{"compound": "MgZn2Se3", "space_group": "Cc", "method": "DD-RSH-CAM with spin-orbit coupling", "computed bandgap energy [eV]": 3.4}
{"compound": "Cu3 O14 V4 Zn1", "space_group": "P1", "method": "r2SCAN+U", "remark": "the magnetic order is undecided", "largest site-resolved magnetic moment [μB]": 0.72, "magnetization [T]": 0.04, "lowest energy among non-FM spin configurations, referenced to FM [meV per magnetic atom]": -5}